Computed values

Compound & System & Functional & Remark & N–H interatomic distance, q = +2 [Å] & ν̃_harm(N-H), charge state +2 [1/cm] & Anharmonic N-H stretch LVM frequency, charge state +2 [1/cm] & Harmonic N–²H stretching frequency, charge state +2 [1/cm] & Anharmonic stretch wavenumber of the N-D bond, charge +2 [1/cm] \\
\hline
Si on Ga's site with added H near the interface of SiO2 on the polar faces of GaN & d = 3.3 Å into GaN, interface 1: Ga-polar GaN(0001)/SiO$_{2}$ & r2SCAN & one site in one model; this method missed its lab check & 1.018 & 3458 & 3297 & 2527 & 2440 \\